Simulation summary

amorphous Ga-Zn-O with Ga:Zn = 1:2, H atom (neighbours Zn at 1.63 Å (which has 3 O), Zn at 1.90 Å (3 O); nearest O at 2.60 and 2.67 Å) at an O vacancy holding one H (charge -1; as H on metal; the missing O was bonded to 1 Ga and 3 Zn; nearest metals Zn at 1.8 Å, Zn at 1.9 Å, Ga at 2.3 Å, Zn at 2.4 Å and Zn at 3.3 Å)
functional: LAK on r²SCAN geometries
remark: such values missed their lab check, which had only other elements; a learned potential made the glass; metals trap two of the electrons, and in HSE06 such forms are almost never as stable as charge +1; includes a lasting rearrangement of the glass
C_Q(²H): 0.063 MHz
asymmetry η$_Q$ of the quadrupole coupling tensor: 0.24

amorphous phase of In-Ga-Zn-O with 2:1:1 cation stoichiometry, H atom (of a hydroxyl; nearest O at 0.966 and 2.12 Å; its O has In at 2.12 Å (which has 6 O), In at 2.12 Å (6 O)) at interstitial H (charge +1; as a hydroxyl; nearest metals In at 2.5 Å, In at 2.5 Å, Ga at 2.5 Å, Ga at 2.5 Å and In at 2.9 Å)
functional: LAK on r²SCAN geometries
remark: such values missed their lab check, which had only other elements; a learned potential made the glass
C_Q(²H): 0.294 MHz
asymmetry η$_Q$ of the quadrupole coupling tensor: 0.03